{"formula": "zincblende SZn", "sg": "No. 216", "lab value": "band gap 3.6 eV (sphalerite, at Γ)", "xc": "GGA-PBEsol", "theoretical widest gap near the Fermi level [eV]": 2.079, "theoretical gap between filled and empty levels [eV]": 2.079}
{"formula": "Ag4Ta", "sg": "No. 87", "xc": "r2SCAN meta-GGA", "volume [Å³/atom]": 17.1}
{"formula": "F6Li2Pt", "sg": "No. 136", "case": "neutral interstitial H, 36-atom supercell, elemental reference states", "xc": "N12", "remark": "doubtful: it includes the strain energy of another functional's geometry", "formation energy [eV]": 0.47}
{"formula": "CSi5", "sg": "No. 36", "case": "neutral C vacancy, supercell size: 60 atoms, chemical potential limit: C-rich", "xc": "GGA-PBEsol", "formation energy [eV]": 0.10}